First-principles data

- Au2CdPbS2Se2 (space group Fmm2, #42): HSE06 volume 26.6 Å³/atom
- VHgBr4 (space group C2/m, #12): TASK (remark: not the ground state) net magnetic moment 0.50 μB/atom
- MgAgCl3 (space group R-3, #148), (0001) in-plane biaxial strain of +1.5%: r²SCAN+D3(BJ)-ATM lowest optical phonon at the zone centre (negative if imaginary) 34.78 cm⁻¹, mean electronic relative permittivity 3.278, long-wavelength refractive index (mean over directions) 1.811, birefringence (extraordinary less ordinary index) -0.026
- V2MoO8 (space group Cmm2, #35), uniaxial [001] strain of +2%: PBEsol theoretical band gap 0.93 eV
- Nb2CrMn (space group Fm-3m, #225), uniaxial [001] strain of +2%: HSE06 volume 14.4 Å³/atom
- Cu2ZnSiS2Se2 (space group Fmm2, #42), -3% biaxial strain parallel to (001), zero out-of-plane strain: r2SCAN mean in-plane stress, positive in tension -6.067 GPa
- TiNb2Mo3 (space group P4/mmm, #123): PBEsol density of states within about 0.2 eV of the Fermi level 1.058 states/eV per atom, shear modulus (Hill average) 51.72 GPa, Young's modulus (Hill average) 143.6 GPa, elastic constant C11 332.9 GPa, elastic constant C12 154.9 GPa, elastic constant C13 156.0 GPa
- Ca6Se3Te2S (space group C2/m): r2SCAN mean electronic relative permittivity 5.307, long-wavelength refractive index (mean over directions) 2.304